DFT results

Q: What does ωB97X-D3(BJ) give for the reactant complex of the gas-phase oxidative addition Ru(tmm)(CO)2 + CH3OH → RuH(CH3O)(tmm)(CO)2 (singlet; tmm: trimethylenemethane)?
A: The molar entropy at 298 K and 1 bar referenced to the isolated reactants is -159.1 J/(mol K) and the net Hirshfeld charge on the first reactant moiety is -0.17 e.